Calculated properties

We ran DFT-LDA on InAgSTe [No. 9] and found that its formation energy per atom is -0.34 eV per atom.
When Rh₆LiSi₄ [No. 187] is calculated with DFT (PBEsol), the formation energy per atom is -0.81 eV per atom.